First-principles data

* Pb5Ge4Si3 (#156): PET-OMat-S (machine-learned potential) frequency of the lowest Γ-point optical mode (negative values denote imaginary frequencies) 14.31 cm⁻¹
* MgCd2AsClI2 (#6): PET-MAD-S 1.6 (machine-learned potential) frequency of the lowest Γ-point optical mode (negative values denote imaginary frequencies) 28.22 cm⁻¹
* AgCuS (P63/mmc): HSE03 frequency of the lowest Γ-point optical mode (negative values denote imaginary frequencies) 17.05 cm⁻¹
* AuInSe2 (C2): GGA-PBEsol frequency of the lowest Γ-point optical mode (negative values denote imaginary frequencies) 44.03 cm⁻¹